{"formula": "Nb3Mo3CoAl", "sg": "R3", "case": "neutral N interstitial, 32-atom cell, from the pure elements", "xc": "r2SCAN+rVV10", "remark": "doubtful: it includes the strain energy of another functional's geometry", "defect formation energy [eV]": -0.83}
{"formula": "SrNi2Ga2(101) surface", "sg": "I4/mmm, no. 139", "case": "film thickness 11.5 Å", "xc": "HSE06 hybrid DFT", "E_vac − EF [eV]": 4.09}
{"formula": "Zn3V2O8", "sg": "Cmce", "xc": "vdW-DF2", "remark": "doubtful: it includes the strain energy of another functional's geometry", "enthalpy of formation [eV per atom]": -2.19}
{"formula": "Sn2GeC", "sg": "C2/m, no. 12", "xc": "DFT-LDA", "average DOS within approximately ±0.4 eV of the Fermi level [states/eV per atom]": 0.133}
{"formula": "Cs2AsPS6", "sg": "Imm2, no. 44", "xc": "WC", "enthalpy of formation [eV per atom]": -0.74}
{"formula": "MgSc3Ru2(110) surface", "sg": "P4/mmm, no. 123", "case": "film thickness 9.1 Å", "xc": "GGA-PBEsol", "remark": "doubtful", "average DOS within approximately ±0.2 eV of the Fermi level [states/eV per atom]": 0.826}
{"formula": "Ti3WAl2C2", "sg": "P3m1, no. 156", "case": "substitutional molybdenum on the titanium site (Mo_Ti) (site 2 of 3), sublattice concentration 1/12", "xc": "AM05", "remark": "doubtful: it includes the strain energy of another functional's geometry", "ΔE_sub [eV]": 0.76}
{"formula": "epsilon-In2S3", "case": "substitutional copper on the indium site (Cu_In), sublattice concentration 1/12", "xc": "r2SCAN+rVV10", "ΔE_sub [eV]": 2.76}